Simulation summary

[transition-state theory on HSE06-D3(BJ)//r2SCAN+rVV10 with a CCSD(T) cluster correction] α-cristobalite SiO2(101) with 4.9 NH2 per 100 Å², etch step (*O)3Si(NH2) + HF(g) → (*O)2SiF(NH2) + *OH (HF breaking the Si-O back bond, with a neighbouring group of the surface as the proton's relay), 1.63 nm² cell (remark: r2SCAN+rVV10 missed its lab check on barriers; the surface is metastable, as it has a lower form): log₁₀ of the barrier-crossing rate (s⁻¹ per free site) from the gas phase at 250 °C and 1 Torr = -6.5, log₁₀ of the barrier-crossing rate (s⁻¹ per free site) from the gas phase at 600 °C and 1 Torr = -3.0, log10(k/s⁻¹) for barrier crossing from the adsorbed state at 25 °C = -13.5, log10(k/s⁻¹) for barrier crossing from the adsorbed state at 250 °C = -2.3, log10(k/s⁻¹) for barrier crossing from the adsorbed state at 600 °C = 3.6
[transition-state theory on RPBE//r2SCAN+rVV10] (2×1) dimer reconstruction of silicon (100) bearing one chemisorbed hydrogen atom on each dimer atom, reaction Si-H* + GeBr4 → Si-GeBr3* + HBr (ligand exchange on a hydrogen-ended surface), 1.18 nm² cell (remark: not checked against measurements): log10 of the barrier-crossing rate in s⁻¹ per vacant site from the gas phase at 100 °C and 1 Torr = -30.7, log10 of the barrier-crossing rate in s⁻¹ per vacant site from the gas phase at 200 °C and 1 Torr = -23.8, log10 of the barrier-crossing rate in s⁻¹ per vacant site from the gas phase at 300 °C and 1 Torr = -19.4, log10 of the barrier-crossing rate in s⁻¹ per vacant site from the gas phase at 400 °C and 1 Torr = -16.2
[transition-state theory on r2SCAN+rVV10] hydrogen-passivated Si0.5Ge0.5(100)-2×1 surface with a single H bonded to every dimer atom, etch step Cl2(g) → Cl (on a further Ge) + Cl (on a further Si), with the surface's Si-Ge parted (the first reaction of Cl2 near the Ge-Si back bond of (*Ge)(*Si)(*SiH)GeH), at a site with one Ge that starts bonded to H at 1.54, Si at 2.40, Si at 2.46 and Ge at 2.44 Å, 1.22 nm² cell (remark: this method missed its lab check on barriers; another bond may react more easily; one random arrangement of the alloy): log₁₀ of the barrier-crossing rate (s⁻¹ per free site) from the gas phase at 25 °C and 1 Torr = 0.5, log₁₀ of the barrier-crossing rate (s⁻¹ per free site) from the gas phase at 250 °C and 1 Torr = 1.3, log₁₀ of the barrier-crossing rate (s⁻¹ per free site) from the gas phase at 600 °C and 1 Torr = 1.9, log10(k/s⁻¹) for barrier crossing from the adsorbed state at 25 °C = 5.6, log10(k/s⁻¹) for barrier crossing from the adsorbed state at 250 °C = 8.3, log10(k/s⁻¹) for barrier crossing from the adsorbed state at 600 °C = 9.8
[transition-state theory on RPBE//r2SCAN+rVV10] H/Ge(110) at a coverage of one H on every top-layer Ge atom, etch step (*Ge)(*GeH)2Ge(NH2) + HCl(g) → (*Ge)(*GeH)GeCl(NH2) + *GeH2 (HCl breaking the Ge-Ge chain bond), 1.36 nm² cell (remark: r2SCAN+rVV10 missed its lab check on barriers; a higher saddle may lie on the way): log₁₀ of the barrier-crossing rate (s⁻¹ per free site) from the gas phase at 25 °C and 1 Torr = -26.7, log₁₀ of the barrier-crossing rate (s⁻¹ per free site) from the gas phase at 250 °C and 1 Torr = -14.1, log₁₀ of the barrier-crossing rate (s⁻¹ per free site) from the gas phase at 600 °C and 1 Torr = -7.3
[transition-state theory on r2SCAN+rVV10] (0001)-oriented beta-Si3N4 with surface concentrations of 6.0 NH2/nm2 and 6.0 NH/nm2, reaction N-SiHCl2* + NH2 → N-SiCl2* + NH3 (hydrogen abstraction by a radical; following N-H* + SiHCl3 → N-SiHCl2* + HCl; the grafted Si is bonded to one NH of the surface), 1.50 nm² cell (remark: not checked against measurements): log10 of the barrier-crossing rate in s⁻¹ per vacant site from the gas phase at 100 °C and 1 Torr = 4.9, log10 of the barrier-crossing rate in s⁻¹ per vacant site from the gas phase at 200 °C and 1 Torr = 4.5, log10 of the barrier-crossing rate in s⁻¹ per vacant site from the gas phase at 300 °C and 1 Torr = 4.4, log10 of the barrier-crossing rate in s⁻¹ per vacant site from the gas phase at 400 °C and 1 Torr = 4.2, log10(k/s⁻¹) from the adsorbed state at 100 °C = 10.8, log10(k/s⁻¹) from the adsorbed state at 200 °C = 11.0
[transition-state theory on rev-vdW-DF2//r2SCAN+rVV10] bare monoclinic HfO2(001), etch step CF3I(g) → CF3 (on 1 O) + I (on 2 Hf), with the surface's O-Hf and Hf-O formed, and O-Hf and Hf-O parted (CF3I breaking its C-I bond), 1.06 nm² cell (remark: not checked against measurements; the surface is metastable, as it has a lower form): log10 r (r in s⁻¹ per free site) from the gas phase at 1 Torr, 25 °C = -16.6, log10 r (r in s⁻¹ per free site) from the gas phase at 1 Torr, 250 °C = -9.1, log10 r (r in s⁻¹ per free site) from the gas phase at 1 Torr, 600 °C = -4.9, log10(k/s⁻¹) from the adsorbed state at 25 °C = -14.0, log10(k/s⁻¹) from the adsorbed state at 250 °C = -2.7, log10(k/s⁻¹) from the adsorbed state at 600 °C = 3.3